DFT results

Calculations on the band of the Si-O stretch of OH bonded to Si (mixed with the bend of OH bonded to Si; motion of the slab's own bonds; 3 modes per cell) at the reacting site before the step O-H* + SiMe2(NMe2)2 → O-SiMe2(NMe2)* + HNMe2 on α-cristobalite SiO2(101) with 4.9 single silanols per nm² (1.6 nm² cell) with DFT (PBEsol) (remark: not checked against measurements; rough, from few k-points) yield an infrared intensity (per cell, summed over both in-plane directions) of 470 km/mol. Calculations on the band of the rock of CH3 bonded to Ge (2 modes per cell) at the reacting site after the step SiH3CH3(g) → SiH3* + CH3* (at the two atoms of one dimer (bare Ge and bare Ge)) on otherwise H-covered Si(001)-2×1 (2.4 nm² cell) with r²SCAN+rVV10 (remark: not checked against measurements; this method's intensities are noisy on Si and Ge, and weak ones by twofold or more; the product may have lower forms) yield an infrared intensity (per cell, field normal to the surface) of 0.3 km/mol.